Computed values

At the r2SCAN+SOC level, the (110) surface plane of Pt₅Ge [C2/m] (slab thickness = 13.4 Å) shows an E_vac − E_F of 5.39 eV.

According to r2SCAN meta-GGA, the (001) surface plane of cubic BaSi₂ (slab thickness = 15.0 Å) (remark: doubtful) has an E_vac − E_F of 3.05 eV.

According to DFT (PBEsol), the (110) surface plane of La₂Sr [I4/mmm] (slab thickness = 10.6 Å) has an E_vac − E_F of 2.70 eV.

At the DFT (PBEsol) level, the (10-10) surface plane of AlNi₃Ta₂ [P6₃/mmc] (slab thickness = 8.4 Å) shows an E_vac − E_F of 4.42 eV.